First-principles data

Crystal  Case  Method  Remark  Result
Sb_Ti in C49-TiSi<sub>2</sub>(021) (Si termination, site depth 4.2 Å)  axis setting a < c < b  rev-vdW-DF2  the real surface would probably be partly covered by its own adatoms  h_Sb above the clean-surface top atomic plane -3.83 Å; Sb displacement from the ideal lattice site 0.43 Å; nearest-neighbor Sb–Si distance 2.61 Å; nearest-neighbor Sb–Ti distance 3.08 Å; Bader effective charge of Sb 0.20 e; largest atomic displacement in the host lattice 0.32 Å
Sb substituted for one Si atom 2.7 Å below the Si-terminated hexagonal MoSi<sub>2</sub>(10-11) surface  -  rev-vdW-DF2  -  h_Sb above the clean-surface top atomic plane -2.61 Å; Sb displacement from the ideal lattice site 0.12 Å; nearest-neighbor Sb–Mo distance 2.61 Å; nearest-neighbor Sb–Si distance 2.73 Å; Bader effective charge of Sb -0.04 e; largest atomic displacement in the host lattice 0.42 Å